DFT results

When the band of the rock of BH2 bonded to Si (one mode per cell) at the reacting site after the step BH3(g) → BH2* + H* (at the two atoms of one dimer (bare Si and bare Si)) on bare Si$_{0.5}$Ge$_{0.5}$(001)-2×1 (2.5 nm² cell) is calculated with rev-vdW-DF2 (remark: the product may have lower forms), the vibrational frequency in the harmonic approximation is 575 cm-1. When randomly placed Pd atoms on W sites in W (space group Im-3m) (12.0 per 100 lattice sites, atoms at rest, averaged over directions) is calculated with PBEsol + Kubo-Greenwood, the residual electrical resistivity is 65.6 uOhm cm and the concentration-normalised residual resistivity of the defects is 5.5 μΩ cm per % of sites. We ran rev-vdW-DF2 on the elementary step CH$_3$CH$_2$OH(ad) → CH$_3$CH$_2$O(ad) + H(ad) on acac-modified Rh(111) (ligand density 1.9 nm⁻²) (1.57 nm² cell, acac: acetylacetonate) (remark: not checked against measurements) and found that its surface reaction energy ΔE, each adsorbate in its own cell is 0.15 eV. When a $\mathrm{Co_{Al}}$ center in rhombohedral perovskite AlLaO$_3$ (net spin 1 μB at charge +1 and 0 μB at charge 0) is calculated with HISS + one-dimensional multiphonon theory with HSE06 coupling (remark: other routes probably dominate; such values missed their lab check badly, and real capture can be far faster), the hole capture cross section by direct multiphonon emission at 300 K for the defect in charge state 0 is 1.2e-17 cm². We ran dielectric-dependent range-separated hybrid r2SCAN on substitutional Co on the Hf site in freestanding 1T-HfSe$_2$ monolayer (remark: such values missed their lab check) and found that its trap level E$_t$ − E$_v$ (−2/−1) is 1.11 eV, its trap depth E$_c$ − E$_t$ (−2/−1) is 0.95 eV and its position of the -1/-2 defect transition level relative to E$_{vac}$ is -5.38 eV. When the reaction H(surface) + 1/2 I2(g) → I(surface) + 1/2 H2(g) on H-terminated Si(110) surface, one H atop each top Si atom, after I substitution of 0.8 H nm⁻² (1.25 nm² cell) is calculated with RPBE//r2SCAN+rVV10 (remark: r2SCAN+rVV10 missed its lab check on metals), the ΔE$_r$ averaged over coverage from 0 to this value is -0.55 eV. We ran rev-vdW-DF2 on the surface step SiH$_3$CH$_3$* → CH$_3$* + SiH$_3$* on Si-terminated tetragonal MoSi$_2$(112) with a preadsorbed Si coverage of 16.9 nm⁻² (1.24 nm² cell) (remark: this method missed its lab check on clean surfaces' barriers; the surface itself rearranges; the layer rearranges into a lower form than its reference; the layer has a lower arrangement that the search missed; counts from the reactant's rearranged layer; the top may be too high, as its layer is in a higher form than the reactant's) and found that its forward barrier E$_a$,fwd, referenced to the adsorbed reactant is 1.46 eV. When Cr on Al's site in wurtzite AlN (space group P63mc) (charge +1, spin 1, about C3v symmetry, nucleus: Al with 4 N at 1.87 to 1.94 Å, 3.07 Å from the atom with the most spin, mean of 3 alike) is calculated with HSE06 (remark: the isotropic part lacks core polarization), the ²⁷Al principal hyperfine constant A$_{ii}$ (smallest in magnitude) is 6.76 MHz, the aluminum-27 A-tensor principal value ranked second by magnitude is 7.02 MHz and the largest-magnitude principal value of the ²⁷Al hyperfine tensor is 10.1 MHz. We ran r2SCAN on (111) cleavage with B occupying interstitial sites on the fracture plane in CoSi$_2$ (space group Fm$\bar{3}$m) (fluorite-type structure, 2.05 B per nm² or 1 per 4 primitive cells of the plane, neutral cell, cut between atomic planes 1.53 Å apart, with Si outermost on both sides, with B on the relaxed surface after cleaving) and found that its QTAIM atomic charge q(B) is -0.95 e, its shortest boron-silicon distance is 1.954 Å and its B height above the topmost host atom is 0.20 Å. When an O atom (bonded to 2 In and 1 Zn; 2.97 Å from the defect) at an O vacancy holding one H (charge +1; as H on metal; the missing O was bonded to 2 In and 1 Zn; nearest metals In at 2.0 Å, Zn at 2.1 Å, In at 2.1 Å, Zn at 2.9 Å and Ga at 3.6 Å) in amorphous In-Ga-Zn oxide (In:Ga:Zn = 2:1:2) is calculated with LAK on r2SCAN geometries (remark: such values missed their lab check; a learned potential made the glass), the ¹⁷O quadrupole coupling constant (C_Q) is 4.47 MHz. We ran PBE0-D3(BJ)//ωB97X-D3(BJ) on the gas-phase dissociative ionization e⁻ + TeMe(OtBu) → TeMe + OtBu⁺ (rearranged) + 2 e⁻ (remark: not checked against measurements) and found that its minimum energy thermochemically required for the reaction at 0 K is 7.99 eV. We ran HSE06 on substitutional C on the Si site near the SiO$_2$/4H-SiC(11$\bar{2}$0) interface (0.6 Å into the amorphous SiO2 from interface 2, at a site bonded to 1 C + 3 O) (remark: one site in one model; involves a charge that breaks a bond of the interface's own; its depth differs with its charge; this method missed its lab check; includes rebonding) and found that its vertical -1-to--2 level measured from the valence band maximum of 4H-SiC is 3.39 eV, its Franck-Condon relaxation energy in charge state -2 after the vertical transition from -1 is 0.58 eV, its vertical -2-to--1 level measured from the valence band maximum of 4H-SiC is 2.09 eV, its Franck-Condon relaxation energy in charge state -1 after the vertical transition from -2 is 0.72 eV and its mass-weighted atomic displacement on charge capture or emission, ΔQ (-1/-2) is 11.1 amu^½ Å.